First-principles data

Q: What does DFT-r2SCAN give for the Pb_B defect in monoclinic Al₇BN₈ (Cm) (alloy with ordered site occupancies)?
A: The Bader charge of the Pb atom in charge state +1 is 1.62 e, the Bader charge of the Pb atom in charge state 0 is 1.27 e and the Bader charge of the Pb atom in charge state -1 is 1.00 e.